DFT results

crystal  system  method  remark  shortest bond length Co-Co [Å]  longest bond length Co-Co [Å]  bond length Co-Cl (to the adsorbate) [Å]
uncovered (0001) face of cobalt  surface Co atom (bonded to 9 Co, and to Cl of the adsorbate; level with the adsorbate-free surface's top heavy atom; one of 2 alike) beside reacted ClF3 (split into Cl (on Co) and 3 × F (on Co)), at a coverage of 1.19/nm²  r²SCAN+rVV10  other products may be lower  2.41  2.54  2.32